DFT results

At the GGA-PBEsol level, ordered Ga₀.₂Al₀.₈As (space group #82) shows a volume of 22.9 Å3/atom.